DFT results

1. Ca5Ga2Sn5 intermetallic (C2/m): r2SCAN occupation n_5p per Sn atom 3.4, DOS-weighted average of E − EF over occupied Sn 5p states -2.11 eV
2. Cs2IrOCl5 (Cmcm): r2SCAN+rVV10 occupation n_5p per Cs atom 6.0, cesium 5p band centre (filled states only, valence band top at zero) -6.55 eV, occupation n_5d per Ir atom 6.8, iridium 5d band centre (filled states only, valence band top at zero) -3.38 eV, occupation n_2p per O atom 4.5, oxygen 2p band centre (filled states only, valence band top at zero) -3.37 eV
3. C11H14Cl2N2Sn (P-1): r2SCAN+rVV10 EFG tensor eigenvalue Vzz for Sn -49.4 ×10²¹ V/m², Sn-site field-gradient asymmetry parameter 0.07
4. BaLaAu3 (Cmcm): r2SCAN La quadrupolar coupling magnitude 12.9 MHz, max. NQR freq. (La) 2.64 MHz